Formula & Symmetry & System & Theory & Remark & Result \\
\hline
monoclinic gallia & - & complex of Fe on the Ga site and Sn on the Ga site, charge +1, spin 5/2, on the Ga site with 6 O at a mean 2.00 Å and the Ga site with 6 O at a mean 2.00 Å, about C1 symmetry, nucleus: Ga with 4 O at 1.83 to 1.86 Å, 3.26 Å from the atom with the most spin & r²SCAN on HSE06 geometries & - & ⁶⁹Ga quadrupole coupling constant 13.9 MHz; spin density integrated over the atom's Voronoi cell 0.007 electrons \\
H-capped Si(110) with H bonded 1:1 to the top-layer Si atoms & - & surface Si atom (bonded to 2 Si, and to 2 O of the adsorbate; 0.9 Å above the adsorbate-free surface's top heavy atom) beside intact adsorbed RuO4, coverage 0.80 per nm² & r²SCAN on r²SCAN+rVV10 geometries & at best metastable, as a reacted form is lower; a bond of the surface opens & net Bader charge of the silicon atom in the ground state 1.47 e; Bader charge on core-ionised Si, counting the hole's positive charge 0.76 e \\
post-reaction complex of the abstraction Nb(CH$_3$O)$_5$ + O → Nb(CH$_3$O)$_4$(HCHO) + OH in the gas phase & - & triplet & PBE0-D3(BJ)//ωB97X-D3(BJ) & not checked against measurements & ΔH(298 K) relative to separated reactants -150.5 kJ/mol \\
adsorbate-free Ir(111) & - & band of the Si-H stretch of SiH2 bonded to three Ir (the higher in wavenumber of 2 such; one mode per cell) at the reacting site before the step SiH3* → SiH2* + H* (earlier: SiH4 dissociates at its bond to H), 1.0 nm² cell & rev-vdW-DF2 & one H had left the Si atom beforehand, which the equation doesn't show & average length of the stretching bonds 1.500 Å \\
one Ta atom on free-standing monolayer 1H-MoSe2 with two neighbouring empty Se columns & - & - & r²SCAN+rVV10 & this method missed its lab check; at its deepest site the atom has taken the place of one Mo, which it pushed off & depth of the deepest binding site below the free-atom energy (positive if bound) 7.72 eV; energy at the most stable site relative to bulk Ta 0.59 eV; relative energy of the deepest site (zero: adatom on pristine sheet) -5.21 eV \\
4H-SiC & P63mc & C on Si's site next to O on C's site, 4H polytype, charge +1, spin 1/2, on the hexagonal site of C and the quasi-cubic site of Si, about Cs symmetry, nucleus: Si with 4 C at 1.87 to 1.93 Å, 3.04 Å from the atom with the most spin, mean of 2 alike & PBEsol on HSE06 geometries & - & spin density integrated over the atom's Voronoi cell 0.020 electrons \\
the gas-phase protolysis PtF6 + CH3CH(CH3)OH → Pt(CH3CH(CH3)O)F5 + HF & - & - & ωB97X-D3(BJ) & - & relative entropy of the step-2-of-2 transition state with respect to the separated reactants at 298 K and 1 bar, triplet pathway -138.1 J/(mol K); ZPE contribution to the activation enthalpy ΔH‡ relative to separated reactants, triplet path, step 2 of 2 -6.5 kJ/mol \\
transition state of the gas-phase reaction MoH2Cp2 + Si(OCH3)(OSiH3)3 → MoH2(CH3O)Cp + Si(OSiH3)3(cyclo[CHCHCHCHCH]) & - & singlet path; second reactant: a molecular model of a methoxy group; surface modeled: silica & ωB97X-D3(BJ) & - & r(Mo–C) for the bond being broken 2.16 Å; Mayer bond index of the breaking Mo···C bond 2.02; r(Si–O) for the bond being broken 1.70 Å; Mayer bond index of the breaking Si···O bond 0.86; bond-forming Mo···O distance 2.24 Å; BO_Mayer(Mo–O) of the forming bond 0.21 \\
Ta(110) with a terrace Cl coverage of 3.3 nm⁻² & - & etch step *TaOCl + *Cl → TaOCl2(g) (the Ta is an adatom, and takes Cl from the terrace), 1.23 nm² cell & rev-vdW-DF2//r²SCAN+rVV10 & not checked against measurements; a higher saddle may lie on the way & activation energy barrier 0.82 eV; energy barrier of the back reaction from the adsorbed products 0.15 eV \\
zircon (ZrSiO$_4$) & - & complex of F on the O site and F on the O site, charge +1, spin 1/2, about C2 symmetry, nucleus: Zr with 6 O at 2.14 to 2.33 Å and 2 F at 2.32 Å, with the most spin & HSE06 hybrid DFT & this charge is never the stable one & spin density integrated over the atom's Voronoi cell 0.740 electrons; N$_s$↑ − N$_s$↓ in the atom's PAW sphere 0.066 electrons; p-projected spin magnetization within the atom's PAW sphere -0.004 electrons; d contribution to the site's PAW-sphere spin magnetisation 0.590 electrons; atomic f spin population ρ$_f$ (PAW sphere) 0.001 electrons \\
amorphous Ga-Zn-O with Ga:Zn = 1:1 & - & Ga atom (bonded to 4 O at 1.82 to 1.86 Å), defect-free, quenched sample 7 & LAK on r²SCAN geometries & such values missed their lab check; a learned potential made the glass & quadrupole interaction constant C_Q of the ⁷¹Ga nucleus 7.4 MHz \\
dissociation of adsorbed C$_2$H$_6$ into 2 adsorbed CH$_3$ on the Si-terminated Mo$_5$Si$_3$(110) surface & - & - & r²SCAN+rVV10//rev-vdW-DF2 & not checked against measurements & ΔE$_{rxn}$ (species adsorbed separately) -0.37 eV \\